Simulation summary

reaction of [Co(H2O)6]³⁺ with NH3 in water to yield [Co(NH3)(H2O)5]³⁺ and H2O; LC-ωPBE-D3(BJ)/SMD//B3LYP-D4 with no outer waters (remark: the same calculation in ωB97M-V/SMD missed its lab check; the method's mean absolute error on like measurements is 8.8 log units); log K for binding at 25 °C 13.6
pristine (-111) facet of m-ZrO2, C atom (in C9H24HfN3; bonded to 3 H and N; one of 3 alike) of the adsorbed product of the step Hf(NEtMe)4 → Hf(NEtMe)3* + NEtMe*, adsorption density 0.75 nm⁻²; HSE06 ΔSCF on r²SCAN+rVV10 geometries (remark: not checked against measurements; the product may have lower forms); C 1s binding energy shift vs. C bound to 3 H and N in gaseous TEMAH -0.15 eV
clean platinum (111) surface, reaction Ru(tmm)(CO)3 → C7H5O3Ru* + H* (by C-H scission; Ru(tmm)(CO)3 = tricarbonyl(trimethylenemethane)ruthenium), cell footprint 1.07 nm²; r²SCAN+rVV10 (remark: this method missed its lab check on barriers; its electronic state is in doubt; the adsorbed molecule has a nearly broken bond); reaction barrier from the adsorbed state 0.94 eV
gas-phase reaction SbCl2(OMe) → SbCl2 + OMe; PBE0-D3(BJ); interatomic distance from antimony to the oxygen atom of the leaving ligand in the reactant 1.925 Å; total Mayer-Wiberg bond order to the leaving ligand 0.81; relaxed force constant of the cleaved bond, before cleavage 343 N/m; q_Bader(LG), reactant (LG = leaving group) -0.59 e; ΔE_elec for dissociation into unrelaxed fragments 309 kJ/mol
Cu(111): cyclo[C(O)CH2CHCHCHCH2CH2CH]* → cyclo[C(O)CH2CHCHCHCHCH2CH]* + H*; rev-vdW-DF2 (remark: not checked against measurements); energy of reaction with all species adsorbed separately 0.25 eV
amorphous InGaZnO_x (In/Ga/Zn molar ratio 1/4/1), In atom (with a share of the trapped electrons; neighbours O at 2.18, 2.19, 2.23 and 2.34 Å; nearest metal Ga at 2.60 Å; 2.74 Å from the defect) at interstitial H (charge -1; as a hydroxyl; nearest metals Ga at 2.4 Å, Ga at 2.4 Å, Ga at 2.5 Å, In at 2.7 Å and In at 2.9 Å); r2SCAN (remark: not checked against measurements; a learned potential made the glass; metals trap two of the electrons, and in HSE06 such forms are almost never as stable as charge +1; includes a lasting rearrangement of the glass; without the cell's charged background, about 0.2 eV higher per unit of positive charge; with the core hole its sign may differ); initial-state In 1s core-level binding energy shift relative to the In average in the defect-free film 0.45 eV; In 1s binding energy shift in the initial-state approximation, relative to the same atom without the defect 0.23 eV
aqueous cleavage of the Si-N bond of Si(OH)3-NH2 (a cluster model of silicon nitride) by acetic acid, plus 3 explicit H2O, etchant conc. 1 M, proceeding associatively; LC-ωPBE-D3(BJ)/SMD//B3LYP-D4 (remark: this method missed its lab check); free energy of the pre-reaction complex with respect to the isolated reactants at 25 °C 6.3 kJ/mol; activation free energy from the separated reactants to the first transition state (Si–O bond formation) at 25 °C 16.6 kJ/mol; Gibbs energy of the addition intermediate at 25 °C measured from the isolated reactants -14.6 kJ/mol; G_rel(TS2) at 25 °C (Si–N bond rupture, isolated reactants = 0) 18.8 kJ/mol; ΔG(separated reactants → product complex) at 25 °C -13.2 kJ/mol
bare Ir(111) substrate, ordered monolayer of the phosphonic acid C8H19O3P (R-PO(OH)2 → RPO3H* + ½ H2, R = octyl), grafting density 3.93 molecules/nm², 1 per simulation cell; rev-vdW-DF2 (remark: this kind of calculation missed its lab check; such tilts were far too large); chain tilt with respect to the substrate normal 50 °